DFT results

low-density amorphous InGaZnO$_{4}$ (4.75 g/cm³), In atom (bonded to 5 O; to 6 O without the defect; 2.61 Å from the defect) at an O vacancy holding one H (charge -1; as H on metal; the missing O was bonded to 2 In, 1 Ga and 1 Zn; nearest metals Zn at 2.1 Å, Ga at 2.2 Å, In at 2.6 Å, Ga at 3.2 Å and In at 3.2 Å); LAK on r²SCAN geometries (remark: such values missed their lab check, which had only other elements; a learned potential made the glass; it may ionize in a larger cell; metals trap two of the electrons, and in HSE06 such forms are almost never as stable as charge +1; includes a lasting rearrangement of the glass); ¹¹⁵In nuclear quadrupole coupling constant (C_Q): -331 MHz